| Compound | Symmetry | Method | Remark | Highest zone-center phonon [cm-1] |
|---|---|---|---|---|
| trigonal CdCa2Te3 | P-3m1, trigonal | r2SCAN+D4 | without LO-TO splitting | 225 |